Calculated properties

HSE06 run on ZnRhRuTi, (110)-oriented slab, ~8 Å thick, outermost Rh replaced by Ni (remark: doubtful) finished: electronic density of states near the Fermi level (within about 0.2 eV) = 0.452 states/eV per atom
r²SCAN run on Sn₄Co₃ (R3̄m), neutral Vac_Sn (6-fold site), tin-rich, 28 atoms/cell finished: E_form = 2.02 eV
HSE06+D3(BJ) run on WMoS3Se (Pmc21), Br substituting for S (site 3 of 3), 1 in 12 (remark: doubtful: it includes the strain energy of another functional's geometry) finished: substitution energy E_sub = 1.90 eV
MS1 run on W₅Ta₆Ti (Immm) finished: electronic density of states near the Fermi level (within about 0.4 eV) = 0.885 states/eV per atom
PBEsol run on GaP (P42/mnm), (001) surface, 7.7 Å film finished: ionization energy = 5.53 eV [measured: GaP (F-43m): ionisation energy 6.01 eV]
PBEsol run on CuPd₆Fe₂ (Fmmm) finished: longitudinal wave velocity of the polycrystalline aggregate = 4.971 km s⁻¹, isotropic aggregate VS = 2.377 km s⁻¹, elastic-constant Debye temperature TD = 332.6 K
PBEsol run on Al₂Ru₃Ti (P4/mmm) finished: computed Eg = 0.00 eV
PBEsol run on Al₂CuNi₃Hf₂ (P3m1) finished: V/N = 14.2 A^3/atom
HSEsol run on InMoNb₁₄ (P4/mmm), neutral Hᵢ, 32-site supercell finished: electronic density of states near the Fermi level (within about 0.4 eV) = 0.822 states/eV per atom
r²SCAN run on Bi₄Se₃O₄ (Amm2) finished: formation enthalpy = -0.93 eV per atom
r2SCAN+rVV10 run on MnAsSeS₃ (P1̄) finished: net magnetic moment μ = 0.38 μB per atom
LDA run on GeSi₁₁ (P31m), Al_Si (site 5 of 5), 1-in-66 replacement finished: computed largest Eg near the Fermi energy = 0.263 eV, computed energy separation between the highest filled and lowest empty states = 0.000 eV